Q: What does r2SCAN on r2SCAN+rVV10 geometries give for a C atom (bonded to 3 H and N; C-N 1.48 Å; one of 5 alike) of intact adsorbed Al(NMe2)3 on NiAl(110) (clean surface) (coverage 1.08 per nm²)?
A: The Bader charge of C (ground state) is 0.28 e, the Bader charge of C (with the core hole, counting its charge) is -0.80 e, the adsorbate's gain of Bader electrons with the core hole (which overstates the charge transfer) is 0.41 and the range of the initial-state C 1s shifts over the like atoms (highest less lowest) is 0.30 eV.

Q: What does scalar-relativistic Hartree-Fock give for a neutral Br atom interacting with a neutral Bi atom in vacuum (lowest electronic state found, relative to the separate atoms) (remark: not checked against measurements; lacks spin-orbit coupling, which matters here)?
A: The interaction energy (1.1 Å apart) is 174.5 eV, the interaction energy (1.2 Å apart) is 116.5 eV, the interaction energy (1.3 Å apart) is 78.89 eV, the interaction energy (1.4 Å apart) is 53.68 eV, the interaction energy (1.5 Å apart) is 36.36 eV and the interaction energy (1.6 Å apart) is 24.33 eV.

Task: estimate the DD-RSH-CAM result for a W-for-Al substitution in zinc blende AlP (remark: spin-orbit coupling matters here, and is left out; less sure for a partly filled d or f shell; a charge may not be stable).
Answer: transition level above valence band (+2/+1) 0.05 eV, transition level below conduction band (+2/+1) 2.43 eV, transition level above valence band (0/-1) 2.41 eV and transition level below conduction band (0/-1) 0.08 eV

Task: estimate the rev-vdW-DF2//r2SCAN+rVV10 result for the reaction MoCl5 → MoCl4* + Cl* at a full inhibitor layer of aniline (bound by aniline + OH* → C6H6N* + H2O; 3.9 per nm²) on amorphous Ta2O5 with 4.7 OH per nm² (1.27 nm² cell) (remark: not checked against measurements; one patch of a glass that a learned potential made; other bonds change too; the slab has a lower form).
Answer: reaction energy (from the separated reactants to the adsorbed products) 0.58 eV